Computed values

| Crystal | Symmetry | System | Functional | Remark | Result |
|---|---|---|---|---|---|
| phosphosilicate glass (PSG) with P:Si = 1:8 (Si32P4O74 model) | - | reaction P-O + H2 → P-H + H-O of one molecule with one P-O bond, at one 1.58 Å bond picked for a low transition state, with the attacked P bonded to 4 O, and the leaving O to 1 P and 1 Si at an angle of 143° to the bond, at the transition state | r2SCAN+rVV10 | the glass is a bond-switching model; the highest of 2 saddles; the H passes by way of another atom; a higher saddle may lie on the way | imaginary wavenumber with the rest of the glass held still 1390 cm-1; distance from the attacked P to the leaving O 1.57 Å; distance from the attacked P to the molecule's attacking H 1.92 Å; distance from the molecule's attacking H to the transferred H 1.13 Å; distance from the leaving O to the transferred H 2.64 Å |
| Ta2N | P-31m | dissolved Al, rich limits set by the pure elements or spontaneous vacancies, ignoring other compounds | RPBE on r2SCAN geometries | the same calculation in r2SCAN missed its lab check | equilibrium activation energy of diffusion by Ta vacancies, from its most stable site (Ta-rich) 5.42 eV; equilibrium activation energy of diffusion by Ta vacancies, from its most stable site (N-rich) 4.25 eV |
| amorphous indium gallium zinc oxide with an atomic ratio of In:Ga:Zn = 4:2:3 | - | O atom (bonded to 3 In and 1 Zn; 3.38 Å from the defect) at an O vacancy holding two H (charge +2; as one H on metal and a hydroxyl; the missing O was bonded to 1 In, 1 Ga and 2 Zn; nearest metals Ga at 1.8 Å, Zn at 2.1 Å, In at 2.5 Å, Zn at 2.9 Å and Zn at 3.5 Å) | r2SCAN | not checked against measurements; a learned potential made the glass; without the cell's charged background, about 0.2 eV higher per unit of positive charge; with the core hole its sign may differ | initial-state O 1s binding-energy shift (relative to its element's mean in the defect-free film) 0.57 eV; initial-state O 1s binding-energy shift (relative to the same atom without the defect) 0.24 eV |
| gaseous GaMe3(SMe2) | - | - | PBE0-D3(BJ) | - | dipole moment 3.71 D; HOMO energy -6.85 eV; calculated HOMO-LUMO gap 6.47 eV; zero-point energy 484.1 kJ/mol; standard entropy at 298 K 493 J/(mol K); harmonic wavenumber of the strongest infrared band 738 cm-1 |